Calculated properties

1. mercury(II) metavanadate (space group Pbcn): r2SCAN+rVV10 bulk modulus B0 135 GPa
2. cubic Laves phase HfCr2: r²SCAN bulk modulus B0 63 GPa
3. Ge1 Ti2 Zr1 (space group P42/n): r2SCAN+rVV10 bulk modulus B0 122 GPa
4. SrAl4O7 (space group C2/c): r2SCAN+rVV10 bulk modulus B0 116 GPa
5. Ba3 Cd1 Ga1 (space group Cmcm): r2SCAN+rVV10 bulk modulus B0 17 GPa
6. Li4 Mn3 O16 Ti5 (space group Cm): r2SCAN+U bulk modulus B0 136 GPa
7. Ga12 Ni1 Pr2 (space group P4/nbm): r²SCAN bulk modulus B0 79 GPa
8. L12 AgAu3: r2SCAN+rVV10 bulk modulus B0 153 GPa
9. As1 Se1 Zr1 (space group C2/m): r2SCAN+rVV10 bulk modulus B0 108 GPa
10. Th2In (space group I4/mcm): r2SCAN+rVV10 bulk modulus B0 70 GPa
11. Mn7F16 (space group P-1): r2SCAN+U bulk modulus B0 62 GPa
12. Fe1 O6 Pd1 Sr2 (space group R-3): r²SCAN bulk modulus B0 164 GPa
13. hafnia (space group Pbcn): r²SCAN bulk modulus B0 191 GPa [measured: HfO2 (PbCl2 type, Pnma): bulk modulus = 340 GPa]
14. Sr2Zn3(PO4)2(TeO3)2 (space group P21/c): r2SCAN+rVV10 bulk modulus B0 77 GPa
15. CaAs2P (space group P-1): r2SCAN+rVV10 bulk modulus B0 51 GPa
16. La3Ge5 (space group Fdd2): r²SCAN bulk modulus B0 69 GPa